Computed values

We ran transition-state theory with Eckart tunneling on PBE0-D3(BJ)//ωB97X-D3(BJ) on the gas-phase reaction MoH2Cp2 + cyclo[OSiH2OSiH2OSiH2] → MoH(OSiH2OSiH2OSiH3)Cp2 (second reactant: a molecular model of a siloxane ring of three Si; surface modeled: silica) (remark: not checked against measurements; part of the path wasn't followed, so the barrier may be higher) and found that its log10 of the high-pressure-limit rate constant (cm³ molecule⁻¹ s⁻¹) at 100 °C is -42.0, its log10 of the high-pressure-limit rate constant (cm³ molecule⁻¹ s⁻¹) at 200 °C is -36.3, its log10 of the high-pressure-limit rate constant (cm³ molecule⁻¹ s⁻¹) at 300 °C is -32.5 and its log10 of the high-pressure-limit rate constant (cm³ molecule⁻¹ s⁻¹) at 400 °C is -29.9.
When the 12 O atoms (those within 4 Å of the defect) at interstitial H (charge -1; as H on metal; nearest metals In at 1.9 Å, In at 2.0 Å, In at 2.8 Å, In at 2.8 Å and In at 3.3 Å) in amorphous In2O3 is calculated with r²SCAN (remark: not checked against measurements; a learned potential made the glass; usually not the lowest form at this charge; without the cell's charged background, about 0.2 eV higher per unit of positive charge), the mean O 1s ΔBE (initial state, same atoms, defective minus defect-free) is -0.07 eV.
We ran r²SCAN on an In atom (bonded to 5 O; 3.68 Å from the defect) at interstitial H (charge -1; as H on metal; nearest metals Zn at 1.7 Å, In at 1.9 Å, Zn at 3.2 Å, Ga at 3.3 Å and Ga at 3.3 Å) in amorphous mixed oxide of indium, gallium and zinc in the atomic proportions 1:1:2 (remark: such values missed their lab check, which had only other elements; a learned potential made the glass; usually not the lowest form at this charge) and found that its indium-115 quadrupolar coupling C_Q is -88 MHz and its asymmetry ηQ of the quadrupole coupling tensor is 0.81.
We ran r²SCAN+rVV10 on Si2H6 adsorbed on silicon (100)-(2×1) terminated with one Cl per dimer atom (molecularly adsorbed at 0.85 per nm²) (remark: not checked against measurements; at best metastable, as a reacted form is lower in r2SCAN+rVV10) and found that its electronic adsorption energy ΔE_ads, exothermic negative is -0.23 eV.
We ran HSE06 on C on O's site next to Si on Hf's site in HfZrO4 (Pc) (an ordered alloy, in its lowest form at each charge) (remark: the supercell may bias an open shell's anisotropy; its two charges lie on unlike sites or axes; not checked against measurements) and found that its ε(+2/+1) − E_VBM at ΔV/V = +1.5% (hydrostatic) is 3.343 eV, its (+2/+1) charge transition level above the VBM at -1% strain under uniaxial stress along [100] is 3.457 eV and its (+2/+1) charge transition level above the VBM at +1% strain under uniaxial stress along [100] is 3.455 eV.
We ran ωB97M-V//ωB97X-D3(BJ) on the gas-phase dissociative electron attachment e⁻ + Zr(NEtMe) → Zr + NEtMe⁻ (remark: not checked against measurements; a ground state's spin is unsure; an atom's spin-orbit lowering may be too small) and found that its 0 K thermochemical threshold energy is 2.82 eV.
When the reaction Ga-O + H2 → Ga-H + H-O of one molecule with one Ga-O bond in a-InGaZnO4 (at one 2.13 Å bond picked for a low transition state, with the attacked Ga bonded to 5 O, and the leaving O to 2 Zn, 1 In and 1 Ga at angles of 93°, 121° and 129° to the bond, with the molecule beside it, before it reacts) is calculated with r²SCAN+rVV10 (remark: a learned potential made the glass), the partial charge of the attacked gallium from Bader analysis is 1.92 e, the Bader effective charge of the departing O atom is -1.25 e, the Bader charge on the attacking H atom of the molecule is 0.02 e and the net Bader charge on the transferring H is -0.04 e.
We ran RPBE ΔSCF on r²SCAN+rVV10 geometries on an O atom (bonded to C; O-C 1.17 Å) of intact adsorbed Co(CO)3(NO) on bare NiAl (110) substrate (coverage = 1.08/nm2) (remark: not checked against measurements) and found that its O 1s binding energy plus the adsorbate-free surface's work function minus the 1s binding energy of O bonded to C in gaseous Co(CO)3(NO) is -3.89 eV.
We ran r²SCAN+rVV10 on wurtzite Al0.75Sc0.25N alloyed with Ga at 8.33% of the cation sites ((0001) film, 0% biaxial strain, Al32Sc12Ga4N48 SQS cell, homogeneous polarization switching via the h-BN-like structure) and found that its cell volume per cation at the saddle point is 20.29 Å^3, its lattice parameter ratio c/a of the transition-state structure is 1.399 and its calculated electronic band gap (at the transition state) is 2.13 eV.
We ran ωB97M-V//ωB97X-D3(BJ) on the gas-phase dissociative ionization e⁻ + Zr(MeCp)2Me → Zr(MeCp)2⁺ + CH3 + 2 e⁻ (remark: not checked against measurements) and found that its 0 K thermochemical threshold energy is 8.03 eV.
When a ferroelectric o-phase (Pca21) Hf0.5Zr0.5O2 (111) layer between two grounded Ru (0001) contacts (6 cation planes thick, ordered alloy, hcp Ru strained to fit the film, abrupt single-domain model, polarization counted from cubic fluorite, with 1/4 O added for each outermost cation at its top interface, at the bottom electrode) is calculated with r²SCAN+rVV10 (remark: this method missed its lab check; includes any change in the interface's bonding), the electron barrier change ΔΦn upon polarization switching (away from the electrode minus toward it) is -0.21 eV, the Φn(P away from electrode) − Φn(P toward electrode), scaled to a thick film is -0.20 eV and the λ_eff is -0.027 Å.
We ran binary-encounter-Bethe (BEB) theory on Hartree-Fock orbitals with an ωB97M-V threshold on gaseous MgCp(SH) (name: (cyclopentadienyl)(sulfanyl)magnesium) (remark: not checked against measurements) and found that its 70 eV total electron ionisation (EI) cross-section is 17.2 Å², its 100 eV total electron ionisation (EI) cross-section is 16.4 Å², its 200 eV total electron ionisation (EI) cross-section is 12.5 Å², its 500 eV total electron ionisation (EI) cross-section is 7.16 Å² and its 1000 eV total electron ionisation (EI) cross-section is 4.30 Å².
When gaseous GeCl2(OH)2⁻ (doublet, anion of: dichlorodihydroxygermane) is calculated with ωB97X-D3(BJ), the O–Ge–O angle is 109 degrees.
When the gas-phase dissociation SiH2(CF3) → SiH2 + CF3 is calculated with ωB97M-V//ωB97X-D3(BJ) (remark: not checked against measurements), the BDE(0 K) is 2.56 eV.
We ran LDA on orthorhombic antipolar Hf0.5Zr0.5O2 (space group No. 61, Pbca) containing uncompensated oxygen vacancies on 1.56% of the O sublattice (relaxed lattice parameters and positions (zero stress), one Hf16Zr16O63 SQS, no configurational averaging) (remark: not checked against measurements) and found that its relative energy (polar Pca2_1 phase = 0) is -17.6 meV per formula unit.
We ran rev-vdW-DF2//r²SCAN+rVV10 on the etch step *MoOCl + *Cl → MoOCl2(g) (the Mo is an adatom, and takes Cl from the terrace) on Mo(110) with its terrace covered by 5.4 Cl per nm² (cell area 1.12 nm²) (remark: not checked against measurements) and found that its energy of reaction to the adsorbed products, desorption energy not included is 0.15 eV.